formula	case	method	remark	result
low-density a-InGaZnO₄ (ρ = 4.75 g/cm³)	Ga atom (bonded to 4 O; 2.59 Å from the defect) at interstitial H (charge -1; as a hydroxyl; nearest metals Ga at 2.6 Å, In at 2.9 Å, In at 3.0 Å, Ga at 3.8 Å and Zn at 3.8 Å)	r²SCAN	such values missed their lab check; a learned potential made the glass; metals trap two of the electrons, and in HSE06 such forms are almost never as stable as charge +1	gallium-71 quadrupolar coupling C_Q 6.6 MHz; EFG tensor asymmetry 0.72
a-Ga₂O₃	Ga atom (bonded to 4 O; 3.74 Å from the defect) at interstitial H (charge +1; as a hydroxyl; nearest metals Ga at 2.4 Å, Ga at 2.5 Å, Ga at 2.7 Å, Ga at 3.1 Å and Ga at 3.3 Å)	LAK on r²SCAN geometries	such values missed their lab check; a learned potential made the glass; includes a lasting rearrangement of the glass; the sign means little, as η is near 1	gallium-71 quadrupolar coupling C_Q 20.5 MHz